## SiH3CH3* → CH3* + SiH3* on Si-terminated CoSi2(111) with 6.3 CH2CHCH2 nm⁻² preadsorbed, 1.12 nm² cell
harmonic transition-state theory on RPBE//rev-vdW-DF2 results
remark: the surface itself rearranges; the layer rearranges into a higher form than its reference, and a lower one may exist; the barrier may be too high, as the path starts above the reactants' lowest state; a structure isn't fully relaxed; the search may have missed a lower arrangement of the layer; the barrier may be too low, as DFT didn't follow the whole path
log₁₀(k_−1/s⁻¹), reverse step, per site with θ = 1 for each reacting adsorbate, T = 300 °C: -9.0

## AlMe2(OiPr) adsorbed on fluorinated anatase TiO2(101), with 5.2 terminal F and 5.2 bridging F per nm², coverage 0.86 per nm², intact
rev-vdW-DF2//r2SCAN+rVV10 results
remark: not checked against measurements; counts from the monomer, though the vapour can be largely dimers
adsorption energy E_ads (negative = exothermic): -1.43 eV

## regular O atom (as a self-trapping site) near the interface of amorphous Al2O3 on amorphous InGa3Zn2O8, 5.8 Å into the amorphous InGa3Zn2O8 from interface 1, at a site bonded to 1 Ga + 2 In
r²SCAN results
remark: one site in one model; shallow levels aren't counted
Fermi-level-independent charge state in the band gap of amorphous InGa3Zn2O8: 0.00 e

## sapphire (aluminium oxide), defect pair of substitutional N on the O site and substitutional Si on the Al site, in its lowest form at each charge
HSE results
remark: not checked against measurements
Fermi level above EV at which the stable charge state changes between 0 and -2, for a hydrostatic volume change of -1.5%: 7.480 eV
Fermi level above EV at which the stable charge state changes between 0 and -2, for a hydrostatic volume change of +1.5%: 7.160 eV
defect level E(0/-2) − Ev, (001) biaxial strain of -2%: 7.631 eV
defect level E(0/-2) − Ev, (001) biaxial strain of +2%: 6.769 eV
thermodynamic transition level (0/-2) relative to the valence band maximum, uniaxial stress along [100] giving -1% strain, energetically preferred orientation: 7.375 eV
thermodynamic transition level (0/-2) relative to the valence band maximum, uniaxial stress along [100] giving +1% strain, energetically preferred orientation: 7.224 eV

## free-standing (001) slab of tetragonal (P42/nmc) ZrO2 with 6 cation layers, indexed on a 3.6 × 3.6 × 5.2 Å cell, with 1 NH3 taken up on each face per 26 Å² cell
HSE06 on r2SCAN+rVV10 geometries results
remark: not checked against measurements; the film left that phase as it relaxed, and what it became depends on the search
slab energy in excess of the bulk crystal and free NH3 at 0 K, divided by the total area of both surfaces: 0.483 J/m²
energy with respect to the bulk monoclinic (P21/c) phase and isolated NH3 at 0 K: 225.1 meV per cation

## dititanium nitride (P4_2/mnm, #136), I interstitial migration, at the highest saddle for diffusion in three dimensions, I next to 7 Ti and 3 N, host Ti/N displaced off the lattice sites
r²SCAN results
shortest I-Ti interatomic distance: 2.39 Å
shortest I-N interatomic distance: 2.68 Å
off-centre distance of iodine from the closest ideal titanium site (vacated): 1.61 Å
separation between the iodine atom and the closest vacant nitrogen lattice site: 2.2 Å

## amorphous ternary oxide containing indium and gallium in a mole ratio of 1 to 2, O atom (neighbours Ga at 1.84 Å (which has 4 O), In at 2.03 Å (4 O), In at 2.23 Å (4 O); 3.54 Å from the defect) at an O vacancy (charge 0; the missing O was bonded to 1 In and 2 Ga; nearest metals In at 1.6 Å, Ga at 1.7 Å, Ga at 2.4 Å, Ga at 3.2 Å and Ga at 3.7 Å)
r²SCAN results
remark: such values missed their lab check; a learned potential made the glass
oxygen-17 quadrupolar coupling C_Q: 6.16 MHz
ηQ: 0.42

## amorphous In-Zn oxide (In:Zn = 2:1), O atom (neighbours In at 2.06 Å (which has 5 O), In at 2.09 Å (5 O), In at 2.13 Å (5 O)), defect-free, quenched sample 8, 1 eV broadening, energy scale calibrated to ZnO's measured peak
r2SCAN with half a core hole results
remark: not checked against measurements; a learned potential made the glass
O K-edge absorption cross section at the 1st of 2 peaks: 0.96 Mb
O K-edge absorption cross section at the 2nd of 2 peaks: 0.95 Mb

## rutile stannic oxide, substitutional Zn on the Sn site, charge -1, spin 1/2, about Cs symmetry, nucleus: Sn with 6 O at 2.01 to 2.08 Å, 4.69 Å from the atom with the most spin
HSE results
remark: the isotropic part lacks core polarization
A(¹¹⁹Sn) principal value (smallest in magnitude): 15.6 MHz
principal ¹¹⁹Sn hyperfine coupling constant of intermediate magnitude: 15.6 MHz
A(¹¹⁹Sn) principal value (largest in magnitude): 16.7 MHz

## unsupported 6-cation-layer HfO2 (010) slab cleaved from the centrosymmetric orthorhombic Pbcn phase, indexed on a 4.9 × 5.7 × 5.2 Å cell, with 2 H2O taken up on each face per 25 Å² cell
r2SCAN+rVV10 results
remark: not checked against measurements; it may have no barrier to the lower form; sensitive to the arrangement of H; only metastable; the k-mesh can miss a band edge
bulk-referenced EA on the higher-vacuum-level side of the slab: 1.38 eV
depth of the bulk conduction band minimum below vacuum on the lower-vacuum-level side: 1.35 eV

## RuOF4* → RuF4* + O* on Ru(0001) precovered with 23.6 B/nm², 1.02 nm² cell
harmonic transition-state theory on rev-vdW-DF2 results
remark: this method missed its lab check on clean surfaces' barriers; it may split as it lands; the layer has a lower arrangement that the search missed; the surface itself rearranges; the layer rearranges into a higher form than its reference, and a lower one may exist; the search may have missed a lower arrangement of the layer; may be too fast, as any rise to the separated fragments isn't counted; further bonds break past the saddle
log10 k_fwd (s⁻¹) at 200 °C: 9.9
log10 k_fwd (s⁻¹) at 300 °C: 10.3
log10 k_fwd (s⁻¹) at 400 °C: 10.7

## ZrSiO4 (I41/amd), vanadium (V, which isn't a vacancy) on Si's site
HSE results
distance between V and its nearest neighbor O in the -2 charge state: 1.89 Å
magnitude of the V displacement from its lattice site for defect charge -2: 0.01 Å

## nickel monoaluminide (Pm-3m, #221), Cu_Ni–O_Ni pair (with O off-center), CsCl type structure, 108-site supercell, 5.71 Å apart, on lattice sites 4.96 Å apart, sharing no host neighbours, O beside 4 Al and 1 Ni
r²SCAN results
relaxation volume difference ΔΩ_rel (pair minus sum of isolated defects): 0.1 Å3
maximum displacement d_max of the host atoms: 0.29 Å
net Bader charge of copper: -1.44 e
shortest Cu-Al interatomic distance: 2.50 Å
offset Δr(Cu) from the lattice site: 0.01 Å
net Bader charge of oxygen: -1.71 e

## divanadium nitride (P-31m, #162), carbon trapped by the vanadium vacancy, C next to 6 V, host N displaced off the lattice sites, including the vacancy's formation, C taken from diamond, removed V referred to the pure element
PBEsol on rescaled r2SCAN geometries results
remark: not checked against measurements; a site further from the vacancy may bind it more
solution energy without ZPE correction: 2.87 eV

## hydrogen-terminated silicon (110) with one Si-H bond per top-layer atom, etch step (*Si)(*SiH)SiH2 → the surface without it + SiH2(g) (SiH2 leaving; once the site has reacted with 1 H2), 1.25 nm² cell
HSE06-D3(BJ)//r2SCAN+rVV10 with a ωB97M-V cluster correction results
remark: r2SCAN+rVV10 missed its lab check on desorption
reaction energy (products separated): 3.24 eV

## rhodium silicide (Pnma, #62), Os diffusing by the vacancy mechanism, on Rh's site, paired with a vacancy of Rh, axes b < a < c
PBEsol on r2SCAN geometries results
remark: not checked against measurements
binding energy of the solute–vacancy pair (positive values mean binding): 0.16 eV

## reaction Ta((CH3)3CN)(HN(CH3)2)(N(CH3)2)(NH)* → Ta((CH3)3CN)(N(CH3)2)(NH)* + HN(CH3)2* on N-terminated ε-TaN(10-11)
r2SCAN+rVV10//rev-vdW-DF2 results
remark: the same calculation in rev-vdW-DF2 missed its lab check; only an estimate, as no saddle converged
activation energy (Ea) relative to the adsorbed reactant state: 0.76 eV

## the reaction 3/4 Co(s) + H2O2(g) → 1/4 Co3O4(s) + H2O(g)
rev-vdW-DF2 results
remark: not checked against measurements
electronic energy of reaction: -3.06 eV
Gibbs free energy change at 200 °C for gaseous reactants and products each at 1 bar: -2.92 eV
Gibbs free energy change at 300 °C for gaseous reactants and products each at 1 bar: -2.89 eV
Gibbs free energy change at 400 °C for gaseous reactants and products each at 1 bar: -2.86 eV

## the gas-phase dissociation TeMe(NEt2) → Te(NEt2) + CH3
B2GP-PLYP-D3(BJ)//ωB97X-D3(BJ) results
remark: not checked against measurements
bond dissociation energy at 0 K: 1.95 eV

## rutile germanium oxide (P4_2/mnm, #136), defect pair of substitutional F on the O site and substitutional N on the O site, charge +1, spin 1/2, about C2v symmetry, nucleus: N with 3 Ge at 1.89 to 1.97 Å, part of the defect and with the most spin
r2SCAN on HSE06 geometries results
CQ(¹⁴N): 3.27 MHz
spin density integrated over the atom's Voronoi cell: 0.870 electrons

## SrTiO3 (perovskite, 8 f.u. cell, 2 Pb in place of Sr), one quasi-random cell, stress-free, space group Pm, pseudocubic axes a ≤ b ≤ c
GGA-PBEsol results
remark: not checked against measurements; the cell is polar, so this may be a frozen ferroelectric's response; its symmetry isn't settled; omits the quantum motion that keeps real SrTiO3 non-polar; includes local shifts around the defects
ionic polarization P_ion (nominal charges): 21.7 μC/cm2

## solid Ba(C14H23)2(thf) (C14H23 has SMILES CC(C)c1cc(C(C)C)c(C(C)C)[cH-]1), molecular crystal, space group C2/c, 2 formula units per primitive cell, hypothetical packing copied from the Sr analogue
rev-vdW-DF2 results
remark: this method missed its lab check on differences between like compounds; probably too high, as the crystal has no thermal expansion or disorder
Δ_subS at 298 K and 1 bar: 302 J/(mol K)

## gaseous SiCl2(OtBu), name: (tert-butoxo)dichlorosilicon
binary-encounter-Bethe (BEB) theory on G0W0 levels//ωB97X-D3(BJ) results
remark: not checked against measurements
total EI cross section (70 eV): 22.6 Å²
total EI cross section (100 eV): 21.9 Å²
total EI cross section (200 eV): 17.2 Å²
total EI cross section (500 eV): 9.99 Å²
total EI cross section (1000 eV): 6.03 Å²

## amorphous InGaZnO4 surface with 6.9 OH groups per nm², band of the O-H stretch of hydrogen-bonded OH bonded to Ga and In (one mode per cell) at the reacting site after the step O-H* + HfCl4 → O-HfCl3* + HCl, 1.2 nm² cell
GGA-PBEsol results
remark: not checked against measurements; one small patch, and a learned potential made the glass; the product may have lower forms
out-of-plane IR intensity per cell: 19 km/mol